DFT results

formula & case & theory & remark & threshold recoil energy [eV] & ratio of the threshold recoil energy to the frozen-atom removal energy \\
\hline
bare 4H-SiC(11-20) & recoil ejection of Si from the surface, Si knocked outward at 0° to the surface normal, starting 0.23 Å below the highest atom, 3 Si-C bonds to the substrate, 1.07 nm² supercell at 0 K & r²SCAN molecular dynamics & not checked against measurements & 13.4 & 1.22 \\